{"formula": "Mg2GeO4", "sg": "R-3, rhombohedral", "xc": "an independent-particle absorption spectrum (r²SCAN, shifted to HSE06's gap)", "theoretical absorption onset offset E_onset − Eg [eV]": 0.28, "optical birefringence at 589 nm": 0.014, "589 nm refractive index": 1.62, "expt.": "Mg2GeO4 (spinel, Fd-3m): refractive index = 1.768 (at 589 nm)"}
{"formula": "BiSb4Te7", "sg": "P-3m1, trigonal", "xc": "r²SCAN", "current spin polarisation (positive for majority spin) [%]": 0.00, "lowest plasma frequency ωp along any direction [eV]": 2.38, "maximum directional plasma frequency ωp,max [eV]": 3.56, "ρ × λ [10⁻¹⁶ Ω m²]": 27.9, "resistivity–mean free path product along the most favorable axis [10⁻¹⁶ Ω m²]": 23.8, "resistivity–mean free path product along the least favorable axis [10⁻¹⁶ Ω m²]": 43.0}